{"formula": "TaRu2Ag", "sg": "Fm-3m, no. 225", "xc": "DFT (PBE)", "heat of formation [eV atom⁻¹]": 0.13}
{"formula": "Co2NBr", "sg": "P-4m2, no. 115", "xc": "DFT (r2SCAN)", "remark": "doubtful: it includes the strain energy of another functional's geometry", "heat of formation [eV atom⁻¹]": 0.31}
{"formula": "ReSTe", "sg": "R3m, no. 160", "xc": "rVV10", "remark": "doubtful: it includes the strain energy of another functional's geometry", "heat of formation [eV atom⁻¹]": 0.08}
{"formula": "Be3Cd2Zn2S7", "sg": "R3m, no. 160", "xc": "DFT (r2SCAN)", "remark": "doubtful: it includes the strain energy of another functional's geometry", "heat of formation [eV atom⁻¹]": -0.92}
{"formula": "Ga2Al5", "sg": "C2/m, no. 12", "xc": "PET-OMAD-S (machine-learned potential)", "heat of formation [eV atom⁻¹]": 0.01}
{"formula": "GaAlS3", "sg": "R-3, no. 148", "xc": "MACE-MPA-0 (machine-learned potential)", "heat of formation [eV atom⁻¹]": -0.74}
{"formula": "InCuO", "sg": "Cmme", "xc": "DFT (PBEsol)", "heat of formation [eV atom⁻¹]": -0.47}
{"formula": "Ga4C", "sg": "Pm-3m, no. 221", "xc": "PBEsol+D3(BJ)", "heat of formation [eV atom⁻¹]": 0.64}
{"formula": "ordered Cd0.5Zn0.5S0.5Se0.5", "sg": "R3m, no. 160", "xc": "rSCAN", "remark": "doubtful: it includes the strain energy of another functional's geometry", "heat of formation [eV atom⁻¹]": -0.83}
{"formula": "SnPbO3", "sg": "Amm2, no. 38", "xc": "MACE-MPA-0 (machine-learned potential)", "heat of formation [eV atom⁻¹]": -1.53}
{"formula": "CsS2O6", "sg": "Fd-3m, no. 227", "xc": "DFT (r2SCAN)", "heat of formation [eV atom⁻¹]": -0.67}
{"formula": "NbSSe", "sg": "P3m1, no. 156", "xc": "DFT (PBE)", "remark": "doubtful: it includes the strain energy of another functional's geometry", "heat of formation [eV atom⁻¹]": -0.95}
{"formula": "GeSSe", "sg": "P3m1, no. 156", "xc": "PBE+D3", "heat of formation [eV atom⁻¹]": -0.21}
{"formula": "scandium aluminate", "sg": "Cc, no. 9", "xc": "DFT (PBE)", "heat of formation [eV atom⁻¹]": -3.17}
{"formula": "Ca2HfSnO6", "sg": "C2/m, no. 12", "xc": "DFT (LDA)", "heat of formation [eV atom⁻¹]": -3.14}
{"formula": "LiSrLaTi3O9", "sg": "P3m1, no. 156", "xc": "DFT (PBE)", "heat of formation [eV atom⁻¹]": -3.08}